Formula & Space group & Case & Method & Remark & Result \\
\hline
gas-phase ion-pair formation e⁻ + Si(vinyl)Cl2 → Si(vinyl)Cl⁺ + Cl⁻ + e⁻ & - & - & r2SCAN-D4//ωB97X-D3(BJ) & not checked against measurements & thermochemical reaction threshold ΔE(0 K) 8.22 eV \\
hydrogen-terminated silicon (111) with one Si-H bond per top-layer atom & - & etch step (*Si)GeF3 + H2O(g) → *SiH + GeF3(OH)(g) (H2O breaking the last Ge-Si back bond), 1.15 nm² supercell & r2SCAN+rVV10 & this method missed its lab check on barriers & E(TS) − E(adsorbed reactants) 2.22 eV; TS energy relative to isolated reactants 1.86 eV; backward activation energy E$_{a}$,b (adsorbed products as reference) 1.61 eV; maximum energy increase from any state to any later state along the reaction path, counting desorption 2.22 eV \\
a-Si$_{3}$N$_{4}$ slab terminated by NH$_{2}$ (4.3 nm⁻²) and NH (4.3 nm⁻²) & - & reaction N-H* + Ru(EtCp)(NC4H4) → N-Ru(EtCp)* + pyrrole (Ru(EtCp)(NC4H4) = (ethylcyclopentadienyl)(pyrrolyl)ruthenium) at a full inhibitor layer of acetic acid (bound by AcOH + NH2* → C2H3O2* + NH3; 4.3 per nm²), at a gas pressure of 10 Pa, in a 1.16 nm² simulation cell & transition-state theory on optB88-vdW//r2SCAN+rVV10 & not checked against measurements; its edge-sharing tetrahedra may be unusually reactive; one patch of a glass that a learned potential made; the slab has a lower form; with estimated vibrations & log10(net TOF / s⁻¹) at 150 °C, without competing reactions -15.6; log10(net TOF / s⁻¹) at 250 °C, without competing reactions -12.9; log10(net TOF / s⁻¹) at 350 °C, without competing reactions -11.1 \\
CH$_{4}$ on unpassivated, bare Ru(0001) & - & intact molecule, surface coverage 0.99 nm^-2 & r2SCAN+rVV10 & this method missed its lab check & E$_{ad}$ (negative values indicate attraction to the surface) -0.19 eV \\
GdScO$_{3}$ (perovskite) & - & (001) thin film, -3% in-plane biaxial strain, P21/m, pseudocubic setting with a ≤ b, single domain, clamped cell, 0 K & r2SCAN+rVV10 with PBEsol's Born charges and ε∞ & not checked against measurements & large-signal out-of-plane permittivity over ±1 MV/cm 29.2; out-of-plane induced polarization at 1 MV/cm 2.50 μC cm⁻²; capacitive energy density at 1 MV/cm (E ⊥ film plane) 1.24 J/cm³ \\
In-Ga-O in the amorphous phase (In:Ga at. ratio 2:1) & - & O atom (bonded to 3 In; to 2 In and 1 Ga without the defect; 2.82 Å from the defect) at interstitial H (charge -1; as a hydroxyl; nearest metals Ga at 2.4 Å, In at 2.7 Å, In at 2.8 Å, In at 2.8 Å and In at 3.2 Å) & r2SCAN & not checked against measurements; a learned potential made the glass; it may ionize in a larger cell; metals trap two of the electrons, and in HSE06 such forms are almost never as stable as charge +1; without the cell's charged background, about 0.2 eV higher per unit of positive charge; with the core hole its sign may differ & O 1s XPS binding energy shift (initial-state approximation) referenced to the mean of all O sites in the defect-free film -0.68 eV; O 1s BE shift (initial state only, same atom, defective minus pristine) -0.67 eV \\
Si$_{2}$CN$_{4}$ & Aea2 & P replacing N (P$_{N}$), site 8b, first coordination shell 1 × C, average site–C distance 1.21 Å & DD-RSH-CAM & - & (2+/+) defect level above the top of the valence band 1.92 eV; (2+/+) defect level below the bottom of the conduction band 5.55 eV; (+/0) defect level above the top of the valence band 2.17 eV; (+/0) defect level below the bottom of the conduction band 5.30 eV \\
SrTiO$_{3}$ (perovskite) & - & (110) epitaxy on SrIrO$_{3}$, misfit fully accommodated elastically, film symmetry Cc & HSE06 on r2SCAN+rVV10 geometries & not checked against measurements; its symmetry isn't settled & calculated energy band gap 3.5 eV \\
methylated amorphous SiO2 (a model of SiOCH), with 2.8 Si-CH3 and 1.4 OH per nm² & - & bis(ethylcyclopentadienyl)ruthenium adsorbed on a full inhibitor layer of butanoic acid (bound by nPrCOOH + OH* → C4H7O2* + H2O; 0.7 per nm²), 1.45 nm² cell, gas at 10 Pa & transition-state theory on optB88-vdW//r2SCAN+rVV10 & not checked against measurements; one patch of a glass that a learned potential made; the slab may have a lower form; with estimated vibrations & log10 of the equilibrium site occupancy (fraction of sites) by the intact molecule at 250 °C, neglecting reactions -6.4 \\
bare Ge(111), with adatoms and rest atoms (2×2) & - & recoil ejection of Ge from the surface, kick along the outward normal to the Ge atom, which has 3 Ge-Ge bonds to the surface and lies 0.73 Å below the highest atom, 1.66 nm² cell at 0 K & RPBE on r2SCAN geometries & the same calculation in r2SCAN missed its lab check on differences between elements' cohesive energies & energy cost of removing a neutral germanium atom with all atomic positions fixed 4.43 eV \\
amorphous MoO3 with 4.1 OH per nm² (a model of molybdenum's native oxide) & - & tricarbonyl(1,3-cyclohexadiene)ruthenium adsorbed, 1.46 nm² cell & transition-state theory on r2SCAN+rVV10 & not checked against measurements; an electron probably moves on adsorption; one patch of a glass that a learned potential made & Arrhenius activation energy for molecular desorption (250 °C) 0.89 eV; log10 of the pre-exponential factor for molecular desorption in s⁻¹ at 250 °C 18.2; log10 of the rate constant for non-dissociative desorption in s⁻¹ at 150 °C 7.5; log10 of the rate constant for non-dissociative desorption in s⁻¹ at 250 °C 9.5; log10 of the rate constant for non-dissociative desorption in s⁻¹ at 350 °C 10.9; log10 of the rate constant for non-dissociative desorption in s⁻¹ at 450 °C 11.9 \\
the reaction Ti(CH3CH(CH2)CH3)F3* + H* → TiF3* + CH3CH(CH3)CH3* on Al-terminated γ-TiAl(110) & - & - & rev-vdW-DF2 & a much lower path may exist & d(Ti–C) at the transition state for the bond being cleaved 2.25 Å; C···H distance in the TS geometry (bond making) 1.58 Å; imaginary frequency of the transition state (magnitude, rigid slab) 772 cm^-1; Bader charge on the adsorbate in the transition state (net) -1.80 e; zero-point vibrational energy correction to the forward reaction barrier -0.04 eV \\
InGaZnO$_{4}$ with an amorphous structure & - & Ga atom (bonded to 5 O; 3.85 Å from the defect) at interstitial H (charge -1; as H on metal; nearest metals Zn at 1.7 Å, Ga at 1.9 Å, In at 3.0 Å, In at 3.3 Å and Zn at 3.4 Å) & LAK on r2SCAN geometries & such values missed their lab check; a learned potential made the glass; usually not the lowest form at this charge & NQCC C_Q for Ga-71 6.7 MHz \\
reaction Al(hfac)(CH3)* → Al(hfac)* + CH3* on Cu(111) & - & hfac: hexafluoroacetylacetonate & optB88-vdW//rev-vdW-DF2 & this method puts whole depositions too far uphill & ΔE$_{r}$ (each adsorbed species calculated separately) 0.89 eV \\
H-terminated Si$_{0.5}$Ge$_{0.5}$(100)-(2×1) (one H per dimer atom) & - & gain peak (mostly the rock of CH3 bonded to N; the higher in wavenumber of 2 such) in the infrared difference spectrum (after less before, reacting groups only, field normal to the surface, 20 cm-1 line width) of the step Si-H* + Hf(NMe2)4 → Si-Hf(NMe2)3* + HNMe2, 1.2 nm² supercell & r2SCAN+rVV10 & not checked against measurements; this method's intensities are noisy on Si and Ge, and weak ones by twofold or more; one random arrangement of the alloy; the product may have lower forms & IR intensity gained per cell (single-line equivalent at equal height) 11 km/mol \\
reaction NH* → H* + N* on Al/Ni-terminated NiAl(110) precovered with 10.7 O per nm² & - & 0.94 nm² surface supercell & optB88-vdW//rev-vdW-DF2 & not checked against measurements; the surface itself rearranges; the layer rearranges into a higher form than its reference, and a lower one may exist & ΔE$_{r}$ (each adsorbed species calculated separately) 0.15 eV \\